{"compound": "gaseous Ag(CNMe)", "system": "name: (methyl isocyanide)silver", "method": "binary-encounter-Bethe (BEB) theory on Hartree-Fock orbitals with an ωB97M-V threshold", "remark": "not checked against measurements; Hartree-Fock's electronic state may differ from DFT's", "total electron-impact ionization cross section at 50 eV [Å²]": 11.0, "total electron-impact ionization cross section at 70 eV [Å²]": 11.5, "total electron-impact ionization cross section at 100 eV [Å²]": 11.3, "total electron-impact ionization cross section at 200 eV [Å²]": 9.24, "total electron-impact ionization cross section at 500 eV [Å²]": 5.64, "total electron-impact ionization cross section at 1000 eV [Å²]": 3.48}
{"compound": "gaseous AlHCl2", "system": "name: dichlorohydridoaluminium", "method": "ωB97M-V//ωB97X-D3(BJ)", "vertical ionization energy [eV]": 11.84, "adiabatic ionization energy [eV]": 11.13}
{"compound": "clean Ir(111) surface", "system": "surface Ir atom (bonded to H and 9 Ir; level with the adsorbate-free surface's top heavy atom; one of 2 alike) beside reacted SiH3(NMe2) (split into C2H6NSi (on Ir) and 3 × H (on Ir)), surface coverage 0.98 nm⁻²", "method": "r²SCAN on r²SCAN+rVV10 geometries", "remark": "other products may be lower", "Bader charge of Ir (ground state) [e]": -0.04, "Bader charge of Ir (with the core hole, counting its charge) [e]": -0.19}
{"compound": "gaseous BH3(SMe2)", "system": "name: (dimethyl sulfide)trihydridoboron", "method": "ωB97M-V without VV10//ωB97X-D3(BJ)", "remark": "not checked against measurements", "mean static electronic polarizability [Å³]": 10.0}
{"compound": "cubic indium(III) oxide", "system": "Li on the In site (Li_In), 24d site, 6 oxygen neighbours, average distance 2.19 Å, growth conditions that minimize the formation energy, with lithium at -2.62 eV and indium at -2.98 eV relative to the pure elements", "method": "r²SCAN with HSE06 band edges + a polaron self-interaction correction", "remark": "not checked against measurements", "formation energy with Fermi level at valence band top (charge -1) [eV]": 4.93}
{"compound": "amorphous InGaO_x (In/Ga = 1/1)", "system": "In atom (neighbours O at 2.06, 2.11, 2.15, 2.20, 2.23 and 2.43 Å; nearest metal In at 3.30 Å; 4.75 Å from the defect) at an O vacancy (charge +1; the missing O was bonded to 2 In and 1 Ga; nearest metals Ga at 1.7 Å, In at 1.9 Å, In at 2.7 Å, Ga at 3.1 Å and Ga at 3.3 Å)", "method": "HSE06 on r²SCAN geometries", "remark": "not checked against measurements; a learned potential made the glass; this method's Ga and In couplings were 30 to 70% too small in two measured radicals; the isotropic part lacks core polarization; this form is never the stable one in HSE06", "isotropic ¹¹⁵In hyperfine coupling [MHz]": 37.9, "principal ¹¹⁵In hyperfine value (smallest in size) [MHz]": 36.8, "principal ¹¹⁵In hyperfine value (middle in size) [MHz]": 36.9, "principal ¹¹⁵In hyperfine value (largest in size) [MHz]": 39.8}
{"compound": "gas-phase dissociation CpH⁺ → C5H5⁺ (SMILES [C]1=CCC=C1) + H", "system": "parent molecule: cyclopentadiene", "method": "ωB97M-V//ωB97X-D3(BJ)", "remark": "not checked against measurements", "dissociation energy at 0 K [eV]": 4.66}
{"compound": "gaseous RhHF5", "method": "ωB97M-V//ωB97X-D3(BJ)", "remark": "a species has a lower, rearranged form", "ground-state spin multiplicity": 4}
{"compound": "InGaZnO4", "space_group": "P2/m", "system": "N on O's site next to a vacancy of In, Ga and Zn ordered in rows, charge +2, on the In site with 6 O at 2.15 to 2.21 Å and the O site with 1 Ga at 1.94 Å and 3 In at 2.21 to 2.23 Å, atom: O with 1 N at 1.27 Å and 2 In at 2.38 to 2.45 Å, 1.3 Å from the defect", "method": "DFT-r2SCAN", "Bader charge of O (ground state) [e]": -0.69, "change in the Bader charge of O (from the perfect crystal) [e]": 0.59}
{"compound": "4H-SiC", "space_group": "P63mc", "system": "vacancy of C next to a vacancy of Si, 4H polytype, charge +1, spin 3/2, on the hexagonal site of C and the hexagonal site of Si, about C3v symmetry", "method": "DD-PBE0 on HSE06 geometries", "remark": "a state with opposed spins is lower; not HSE06's ground state", "net spin on all the C atoms [electrons]": 2.79, "net spin on all the Si atoms [electrons]": 0.21}
{"compound": "aqueous reaction H2O2 + H16GeSi9 (SMILES [SiH2]1[SiH]2[SiH2][SiH]3[SiH2][SiH]1[SiH2][GeH]([SiH2]2)[SiH2]3) → H2O + H16GeOSi9 (SMILES [O]1[SiH2][SiH]2[SiH2][SiH]3[SiH2][SiH]([SiH2]2)[SiH2][GeH]1[SiH2]3)", "system": "un-ionized molecules at 1 M in pure water, without explicit solvation", "method": "PBE0-D3(BJ)/SMD//B3LYP-D4", "remark": "checked against only a few measurements", "Gibbs energy of reaction at 25 °C [kJ/mol]": -373.7}
{"compound": "methylated amorphous SiO2 (a model of SiOCH), with 2.8 Si-CH3 and 1.4 OH per nm², carrying the product of O-H* + MoOCl4 → O-MoOCl3* + HCl", "system": "reaction MoOCl3* + H2 → MoHOCl2* + HCl, 1.45 nm² cell, gas at 10 Pa", "method": "transition-state theory on optB88-vdW//r²SCAN+rVV10", "remark": "not checked against measurements; one patch of a glass that a learned potential made; the reference surface relaxed to a lower form; the slab may have a lower form", "log10 of the net rate per site in s⁻¹, ignoring competing reactions (150 °C)": -12.0, "log10 of the net rate per site in s⁻¹, ignoring competing reactions (250 °C)": -9.3, "log10 of the net rate per site in s⁻¹, ignoring competing reactions (350 °C)": -7.4, "log10 of the net rate per site in s⁻¹, ignoring competing reactions (450 °C)": -6.0}
{"compound": "a-Ga2O3", "system": "Ga atom (bonded to 5 O; 3.44 Å from the defect) at interstitial H (charge +1; as a hydroxyl; nearest metals Ga at 2.5 Å, Ga at 2.6 Å, Ga at 2.6 Å, Ga at 3.2 Å and Ga at 3.3 Å)", "method": "DFT-r2SCAN", "remark": "such values missed their lab check; a learned potential made the glass", "quadrupole coupling C_Q of ⁷¹Ga [MHz]": -20.6, "field-gradient asymmetry η": 0.75}
{"compound": "elementary step SiH3CH3* + * → CH3* + SiH3* on Si-terminated Mo3Si(110)", "method": "optB88-vdW//rev-vdW-DF2", "remark": "not checked against measurements", "reaction energy (each species adsorbed separately) [eV]": 0.22}
{"compound": "(001)-oriented SnF4 surface", "system": "reaction Sn(CH3)3* + F* + CH4(g) → Sn(CH3)4* + HF(g) at a top Sn atom (originally bonded to 6 F), in-plane supercell area: 1.65 nm2", "method": "RPBE//r²SCAN+rVV10", "remark": "not checked against measurements; a state is an ion pair, not a neutral adsorbed molecule; a state may be metastable", "reaction energy of the ligand's uptake [eV]": 1.48}
{"compound": "the gas-phase reaction TiCl(OH)3 → TiCl(OH)2 + OH", "method": "a collision-limit estimate on PBE0-D3(BJ)", "remark": "not checked against measurements", "log10 of an upper bound on the high-pressure rate constant in s⁻¹ (200 °C)": -27.9, "log10 of an upper bound on the high-pressure rate constant in s⁻¹ (300 °C)": -19.9, "log10 of an upper bound on the high-pressure rate constant in s⁻¹ (400 °C)": -14.2}
{"compound": "Si substituting for Sc at the Σ5 (310)[001] symmetric tilt grain boundary in L12 Al3Sc", "system": "0.95 solute atoms per nm²", "method": "DFT-r2SCAN", "shortest Si-Al distance [Å]": 2.65, "shortest Si-Sc distance [Å]": 2.68, "expansion normal to the boundary, relative to the clean one [Å]": 0.10}
{"compound": "gas-phase reaction SiMe3(OMe) + HF → SiMe2F(OMe) + CH4", "method": "transition-state theory on ωB97M-V//PBE0-D3(BJ)", "remark": "not checked against measurements; the barrier from the reactants' complex may be much higher", "log10 of the rate per molecule in s⁻¹ under 100 Pa of the co-reactant (200 °C)": -11.6, "log10 of the rate per molecule in s⁻¹ under 100 Pa of the co-reactant (300 °C)": -9.2, "log10 of the rate per molecule in s⁻¹ under 100 Pa of the co-reactant (400 °C)": -7.4}
{"compound": "In-Ga-Zn oxide (amorphous, 2:1:1 metal atomic ratio)", "system": "O atom (bonded to 2 Ga and 2 Zn; 2.69 Å from the defect) at an O vacancy (charge 0; the missing O was bonded to 1 In and 2 Ga; nearest metals In at 1.5 Å, Ga at 1.7 Å, Ga at 2.8 Å, Zn at 3.2 Å and Zn at 3.3 Å)", "method": "LAK on r²SCAN geometries", "remark": "such values missed their lab check; a learned potential made the glass", "quadrupole coupling C_Q of ¹⁷O [MHz]": -4.02}
{"compound": "silicon (space group Fd-3m) substitutionally doped with aluminum to 9.2×10²⁰ atoms/cm³ (1.85 atomic percent)", "system": "neutral dopants in a periodic supercell, lattice constants fixed at the undoped r2SCAN values, -43m site symmetry", "method": "DFT-r2SCAN", "remark": "not checked against measurements", "mean nearest-neighbor distance of Al [Å]": 2.413, "displacement of Al from the lattice site [Å]": 0.00, "mean nearest-neighbor distance of the replaced atom in the undoped host [Å]": 2.357}
{"compound": "otherwise H-passivated Si(001)-2×1 surface", "system": "reaction SbH3(g) → SbH2* + H* (dissociative adsorption) at neighbouring atoms of two dimers in one row (bare Si and bare Si), 2.36 nm² simulation cell", "method": "rev-vdW-DF2//r²SCAN+rVV10", "remark": "not checked against measurements", "reaction energy (from the separated reactants to the product) [eV]": -2.82}
{"compound": "gaseous Ni(CO)(N2)⁺", "system": "doublet, cation of: carbonyl(dinitrogen)nickel", "method": "ωB97X-D3(BJ)", "zero-point energy [eV]": 0.428, "lowest harmonic wavenumber [cm-1]": 67, "highest harmonic wavenumber [cm-1]": 2509}
{"compound": "aqueous cleavage of the Ge-Si bond of GeH-Si at a corner of a ten-atom cage cut from silicon and capped with H, as on a (111) face, with Si elsewhere (a cluster model of SiGe) by F⁻", "system": "3 additional explicit water molecules, 1 M etchant, direct pathway without adduct formation", "method": "ωB97M-V/C-PCM//B3LYP-D4", "remark": "this method missed its lab check", "Gibbs energy of the reactant complex relative to the separated reactants (25 °C) [kJ/mol]": 43.6, "Gibbs energy of the first transition state relative to the separated reactants (Ge-F forms, Ge-O forms and Ge-Si breaks, 25 °C) [kJ/mol]": 166.3, "Gibbs energy of the intermediate relative to the separated reactants (with the bond broken and a new group on the center, 25 °C) [kJ/mol]": 154.4, "Gibbs energy of the second transition state relative to the separated reactants (H transfer, 25 °C) [kJ/mol]": 166.8, "Gibbs energy of the product complex relative to the separated reactants (25 °C) [kJ/mol]": 69.8}
{"compound": "the gas-phase dissociative electron attachment e⁻ + BMe2(O2CH) → BMe(O2CH) + CH3⁻", "method": "ωB97M-V//ωB97X-D3(BJ)", "remark": "not checked against measurements", "thermochemical threshold energy at 0 K [eV]": 3.41}
{"compound": "tetragonal PTO", "space_group": "P4mm", "system": "Fe on the Ti site (Fe_Ti)", "method": "r²SCAN with HSE06 band edges", "remark": "less sure for a partly filled d or f shell; the host's gap is unsure; this method missed its lab check", "transition level above valence band (+1/-1) [eV]": 0.38, "transition level below conduction band (+1/-1) [eV]": 2.68, "transition level above valence band (-1/-2) [eV]": 2.39, "transition level below conduction band (-1/-2) [eV]": 0.66}
{"compound": "Ge(100)-(2×1)-H phase with all dimers doubly occupied as H–Ge–Ge–H", "system": "band of the Ge-H stretch of GeH bonded to three Ge (5 modes per cell) at the reacting site before the step Ge-H* + Hf(NEtMe)4 → Ge-Hf(NEtMe)3* + HNEtMe, slab model with a cell area of 1.3 nm²", "method": "rev-vdW-DF2", "harmonic wavenumber (intensity-weighted mean) [cm-1]": 1966}
{"compound": "gas-phase reaction ZrMe3 → ZrMe2 + Me", "method": "PBE0-D3(BJ)", "Zr-C distance to the leaving ligand in the reactant [Å]": 2.205, "total Wiberg-Mayer bond order to the leaving ligand": 0.91, "relaxed force constant of the bond that breaks [N/m]": 177, "Bader charge on the leaving ligand in the reactant [e]": -0.58, "electronic dissociation energy to unrelaxed fragments [kJ/mol]": 359}
{"compound": "gas-phase conversion of GeH4 to GeH3Cl via protonolysis by HCl with release of H2", "method": "transition-state theory with Eckart tunneling on PW6B95-D3(BJ)//ωB97X-D3(BJ)", "remark": "the same calculation in ωB97M-V missed its lab check on rates", "log10 of the rate constant in cm³ molecule⁻¹ s⁻¹ (100 °C, high-pressure limit)": -34.4, "log10 of the rate constant in cm³ molecule⁻¹ s⁻¹ (200 °C, high-pressure limit)": -29.6, "log10 of the rate constant in cm³ molecule⁻¹ s⁻¹ (300 °C, high-pressure limit)": -26.4, "log10 of the rate constant in cm³ molecule⁻¹ s⁻¹ (400 °C, high-pressure limit)": -24.1}
{"compound": "polar orthorhombic (Pca21) ZrO2 with In on 3.12% of the cation sites and Nb on 3.12% of the cation sites", "system": "stress-free, one quasi-random Zr30InNbO64 cell", "method": "DFT-PBEsol", "remark": "not checked against measurements", "mean optical permittivity": 5.56}
{"compound": "hydroxylated monoclinic ZrO2(001), with 7.5 bridging OH per nm²", "system": "reaction O-H* + Hf(NEtMe)4 → O-Hf(NEtMe)3* + HNEtMe (first ligand exchange), computational cell spanning 1.07 nm^2", "method": "r²SCAN+rVV10", "change in the cell's outward dipole (after the step, with any gaseous product gone, from the surface before the step) [e Å]": 0.47}
{"compound": "gas-phase dissociation SiH(OEt)3⁺ → Si(OEt)3 + H⁺", "method": "ωB97M-V//ωB97X-D3(BJ)", "remark": "not checked against measurements", "dissociation energy at 0 K [eV]": 8.15}
{"compound": "wurtzite AlN", "space_group": "P63mc", "system": "Tc on Al's site, in its lowest form at each charge", "method": "DFT-HSE06", "remark": "not checked against measurements", "relaxation volume (charge +1, Fermi level at the valence band top) [Å³]": 3.8, "relaxation volume (charge +1, Fermi level at the conduction band bottom) [Å³]": 10.8, "slope of the formation energy with tensile biaxial strain in the (001) plane (charge +1, Fermi level at the valence band top) [meV/%]": -45, "slope of the formation energy with tensile strain under uniaxial stress along [100] (charge +1, Fermi level at the valence band top, minimum over orientations) [meV/%]": -21, "slope of the formation energy with tensile strain under uniaxial stress along [100] (charge +1, Fermi level at the valence band top, maximum over orientations) [meV/%]": -6}